DFT results

Within hybrid DFT (HSE06), Li3Mg2O6Sb in C2/m, monoclinic is found to have a calculated minimum vertical gap between the valence and conduction bands of 5.83 eV, a calculated electronic band gap Eg with SOC included of 5.70 eV and a calculated lowest direct energy gap with spin–orbit effects of 5.83 eV.